Ti₂TaNb₈ (space group C2/m, #12), (100) surface, 11.6 Å film by GGA-PBEsol -> density of states within about 0.2 eV of the Fermi energy 1.446 states/eV per atom
Ga₂AlN₂As (space group Imm2, #44), substitutional indium on the aluminum site, 1 in 5 by r²SCAN -> density of states within about 0.4 eV of the Fermi energy 0.073 states/eV per atom
Cu₂Cr₃SbS₈ (space group R3̄m, #166), neutral sulfur antisite on the copper site, 28-atom cell, from the pure elements by HSE (remark: doubtful: it includes the strain energy of another functional's geometry) -> formation energy E_f 3.58 eV
Cs2NbBr2I4 (space group I4/mmm), neutral Br interstitial, 36-atom cell by GGA-PBEsol -> density of states within about 0.4 eV of the Fermi energy 0.685 states/eV per atom
CoNi₄ (space group I4/m, #87), (001) surface, 3.5 Å film by DFT-LDA -> vacuum work function 5.01 eV
YBiO₄ (space group C2/c, #15), (010) surface, 16.6 Å film by r2SCAN+D3(BJ) -> calculated VBM–CBM gap 1.28 eV
La₂CuSi (space group R3m, #160), (112̄0) surface, 6.3 Å film by HSE -> density of states within about 0.2 eV of the Fermi energy 0.658 states/eV per atom
β-cristobalite silicon dioxide (space group I4̄2d, #122) by HSE -> lattice parameter along the a axis 5.017 Å, lattice constant c 7.327 Å; vs lab value: a = 5.07, c = 7.17 Å (β-cristobalite)
Sc₃O (space group R3̄c, #167) by r²SCAN -> E_f -1.59 eV per atom
Li₁₇CoO₁₈ (space group Cm, #8), close pair by AK13 -> cell spin magnetic moment 2 μB, maximum spin magnetic moment on a single atom 1.831 μB
Zr₈N₂O₃ (space group C2/m, #12), (110) surface, 11.0 Å film by HSE -> vacuum work function 3.07 eV
NaBaAgSnS₄ (space group I4̄, #82), substitutional arsenic on the sulfur site, 6.25% As by DD-RSH-CAM -> calculated HOMO-LUMO gap 1.536 eV, cell spin magnetic moment 1 μB, maximum spin magnetic moment on a single atom 0.330 μB
MgHfTi₂C (space group P4/mmm, #123) by r²SCAN -> density of states within about 0.4 eV of the Fermi energy 0.560 states/eV per atom
CaAg₂GeS₂Se₂ (space group C2, #5) by TM -> hole conductivity effective mass (directional harmonic mean) 0.409 mₑ
Au₃Ag₃Al₂ (space group P6̄2m, #189), neutral interstitial oxygen, 24-atom cell, from the pure elements by DFT-LDA (remark: doubtful: it includes the strain energy of another functional's geometry) -> formation energy E_f -2.36 eV
Ba₂Pt₆SiAs (space group R3̄m, #166) by GGA-PBEsol -> lowest zone-center optical phonon frequency (negative if imaginary) 46.95 1/cm
In3Ga5As8 (space group P1), neutral As vacancy (site 7 of 8), 32-atom cell, from the pure elements by HSE (remark: doubtful: it includes the strain energy of another functional's geometry) -> formation energy E_f 3.75 eV
Fe₂CrCSn (space group P4/mmm, #123) by r²SCAN -> density of states within about 0.4 eV of the Fermi energy 0.663 states/eV per atom, spin polarization P close to the Fermi level -24.12 %, maximum spin magnetic moment on a single atom 2.215 μB
PtPd₃Cu₃ (space group R3̄, #148) by SevenNet-l3i5 (machine-learned potential) -> VRH shear modulus G 52.98 GPa, Hill-averaged Young's modulus 145.1 GPa, elastic constant C11 275.5 GPa, elastic constant C12 152.2 GPa, elastic constant C13 126.3 GPa, elastic constant C33 302.5 GPa
V₂MoCr (space group Fm3̄m, #225), neutral vanadium antisite on the molybdenum site, 32-atom cell, from the pure elements by r²SCAN -> formation energy E_f 0.19 eV
Mg₄Au₃Ga (space group P4/mmm, #123), substitutional tin on the gallium site, 1 in 4 by r²SCAN -> lattice parameter along the a axis 3.245 Å, lattice constant c 13.81 Å, mean dopant-site bond length (CN = 14) 3.188 Å, volumetric strain based on volume per atom 1.990 %
PtAgCu₃ (space group I4mm, #107), neutral vacant platinum site, 45-atom cell by HSE -> density of states within about 0.4 eV of the Fermi energy 0.256 states/eV per atom
Rb₂TaSCl₅ (space group I4mm, #107), substitutional antimony on the sulfur site, 1 in 4 by r²SCAN -> cell spin magnetic moment 1 μB, maximum spin magnetic moment on a single atom 0.382 μB
SrAuBiSe3 (space group P21/m) by DFT-LDA -> calculated VBM–CBM gap 0.00 eV